Simulation summary

PBEsol ΔSCF on r2SCAN+rVV10 geometries predicts that a surface Zn atom (bonded to 3 O, and to N of the adsorbate; 1.6 Å below the adsorbate-free surface's top heavy atom) beside reacted trisilylamine (split into H8NSi3 (on O and Zn) and H (on Ga)) on bare a-InGaZnO$_{4}$ surface (adsorbate coverage of 0.86 per nm²) (remark: its lab check passed, but had no case like this; one small patch, and a learned potential made the glass; other products may be lower) has a Zn 2p3/2 core-level shift with respect to the substrate line of 0.31 eV.

transition-state theory on optB88-vdW//r2SCAN+rVV10 gives the reaction Ru(C5H5)* + H2 → RuH* + CpH on amorphous SiO2 with 4.1 OH per nm², carrying the product of O-H* + RuCp2 → O-Ru(C5H5)* + CpH (cell footprint 1.45 nm², gas pressure set to 10 Pa) (remark: not checked against measurements; a lower path may exist; a structure isn't fully relaxed; one patch of a glass that a learned potential made; the precursor's own reaction is doubtful; the product can fall back, so it assumes a further step that takes 1 s; the slab has a lower form) a base-10 logarithm of the per-site net rate in s⁻¹ at 150 °C, assuming no competing reactions of -13.9, a base-10 logarithm of the per-site net rate in s⁻¹ at 250 °C, assuming no competing reactions of -13.4, a base-10 logarithm of the per-site net rate in s⁻¹ at 350 °C, assuming no competing reactions of -13.1 and a base-10 logarithm of the per-site net rate in s⁻¹ at 450 °C, assuming no competing reactions of -12.8.